TASK predicts that H_i near the SiO2/Si0.75Ge0.25(001) interface, Si0.75Ge0.25 strained to Si (0.9 Å into the amorphous SiO2 from interface 2, bonded to 1 O at charge +1, bonded to 1 Si at charge -1) (remark: one site in one model; its rebonding leaves an atom further out short of a bond; the same calculation in HSE06 missed its lab check) has a +1/0 CTL relative to the Si0.75Ge0.25 VBM of 0.07 eV.